Ga₄N₃As in Pm, #6 was studied in HSE06 hybrid DFT (remark: doubtful: the k-points may have missed a band edge, or a crossing of bands), where its calculated occupied-unoccupied gap equals 0.136 eV.
Within r2SCAN meta-GGA, a Ge_Al center (next to 8 Al and 4 V) in Al₂V in Fddd, #70 (1 out of 32) is found to have a lattice parameter along the a axis of 5.397 Å, a unit-cell parameter b of 5.397 Å, a cell parameter along the c axis of 23.70 Å, an avg. dopant–NN distance (12 neighbors) of 2.719 Å and a change in cell volume per atom of 0.033 %.
a GdMg₃(110) slab in Fm3̄m, #225 (7.7 Å thick) was studied in DFT (PBEsol) (remark: not the ground state), where its magnetic moment equals 1.90 Bohr magnetons per atom.
Within HSE06+D3(BJ), a Zn_Ga center (site 1 of 6) in ordered GaTe₀.₅S₀.₅ in Cm, #8 (1 out of 18) (remark: doubtful) is found to have a total spin magnetic moment of the cell of 0.500 Bohr magnetons and a largest single-site spin moment (m_max) of 0.081 Bohr magnetons.